In<sub>2</sub>Al<sub>3</sub>As<sub>4</sub>P (space group R3m)
functional: GGA-PBEsol
remark: without LO-TO splitting
highest zone-center phonon: 383 cm-1